Simulation summary

We ran r2SCAN on Ni₆CuAl₃ (P2₁/m) and found that its Ni–Al nearest-neighbor distance is 2.40 Å, its Ni–Cu nearest-neighbor distance is 2.44 Å and its minimum Ni–Ni interatomic distance is 2.45 Å.
When YMgGa (P6̄2m) is calculated with r2SCAN, the Mg–Ga nearest-neighbor distance is 2.81 Å and the Y–Ga nearest-neighbor distance is 3.10 Å.